DFT results

LiY2NiO6 in P21/c by r2SCAN => magnetic moment 0.10 μB/atom
Gd5O9Rb3 in P3m1 by r2SCAN => magnetic moment 0.00 μB/atom